When Al$_{2}$TiBr$_{8}$ (space group Pnnm, orthorhombic) is calculated with r2SCAN+U+rVV10 shifted to the HSE06 gap, the real part of the refractive index for E ∥ a at 589 nm is 1.89, the index of refraction along b at a wavelength of 589 nm is 1.88 and the refractive index at 589 nm for light polarized along c is 1.82.
When C12H12Cl4CuN2 (space group P-1) is calculated with r2SCAN+rVV10 shifted to the HSE06 gap, the refractive index n at 32° from [100] (λ = 589 nm) is 1.65, the 589 nm refractive index for polarization 24° off the c-axis is 2.04 and the refractive index at 589 nm in a direction 28° from the b axis is 2.39.